DFT results

We ran r²SCAN on the (110) surface of Mn2Fe3 (Cmme) and found that its surface energy per unit area is 2.22 J/m^2. When the (210) surface of CuAu-ordered InGaSb2 (P-4m2) is calculated with r²SCAN+rVV10, the surface energy per unit area is 0.65 J/m^2. When the (3 1 0) surface of MnBiO3 (Cc) is calculated with r²SCAN+rVV10 (remark: may be polar), the surface energy per unit area is 0.57 J/m^2. We ran r²SCAN on the (1 0 0) surface of ZrMnYCaO6 (Cc) and found that its surface energy per unit area is 1.13 J/m^2. We ran r²SCAN on the (2-1-13) surface of FeMnO3 (R3) and found that its surface energy per unit area is 1.13 J/m^2. When the (0 2 1) surface of Ga2PtPd3Sc2 (Pmc21) is calculated with r²SCAN, the surface energy per unit area is 1.50 J/m^2. We ran r²SCAN on the (3 1 0) surface of B2 SrO (remark: perhaps lowered by a distortion) and found that its surface energy per unit area is 0.69 J/m^2. We ran GGA-PBEsol on the (10-11) surface of Zr8CoNi5Pd3Pb8 (R3m) and found that its surface energy per unit area is 1.58 J/m^2. We ran r²SCAN on the (2 0 -3) surface of LiNa5B6O12 (C2) and found that its surface energy per unit area is 0.36 J/m^2. When the (1 0 0) surface of PtNi (Pmma) is calculated with r²SCAN, the surface energy per unit area is 1.76 J/m^2. We ran r²SCAN+rVV10 on the (11-1) surface of YBiFeMoO7 (Cc) and found that its surface energy per unit area is 0.91 J/m^2. We ran r²SCAN on the (0 1 2) surface of FeSi (P21/c) and found that its surface energy per unit area is 2.00 J/m^2. We ran r²SCAN+rVV10 on the (10-14) surface of ordered AsTeI0.25Cl0.75 (R3m) and found that its surface energy per unit area is 0.32 J/m^2. When the (0 1 0) surface of RbBC8 (Pm) is calculated with r²SCAN+rVV10 (remark: may be polar), the surface energy per unit area is 0.41 J/m^2. We ran r²SCAN on the (0 1 2) surface of VTiCa2N4 (P21/m) and found that its surface energy per unit area is 1.24 J/m^2. We ran r²SCAN on the (1 1 0) surface of Sn12Fe4MgCa3 (P42/mmc) and found that its surface energy per unit area is 0.66 J/m^2. When the (114) surface of CoNi6Ga (P4/mmm) is calculated with r²SCAN, the surface energy per unit area is 1.99 J/m^2. When the (0 1 0) surface of ordered Sn0.5Ge0.5 (P21/m) is calculated with r²SCAN, the surface energy per unit area is 0.83 J/m^2. When the (11-20) surface of Cd3AsI3 (R3m) is calculated with r²SCAN, the surface energy per unit area is 0.14 J/m^2. We ran r²SCAN on the (1 0 5) surface of Sc2ZnCdBa3As2O5 (I-4m2) and found that its surface energy per unit area is 0.80 J/m^2. We ran r²SCAN on the (11-22) surface of AlB2-type TaB2 (P6/mmm) and found that its surface energy per unit area is 1.71 J/m^2. We ran r²SCAN on the (101) surface of Mn4CoAu (P42/mmc) and found that its surface energy per unit area is 1.67 J/m^2. We ran r²SCAN on the (3 1 1) surface of Sn5Mn8Ti7 (P4/m) and found that its surface energy per unit area is 1.27 J/m^2. When the (0 0 1) surface of In3Cu5 (Pmm2) is calculated with r²SCAN, the surface energy per unit area is 0.82 J/m^2.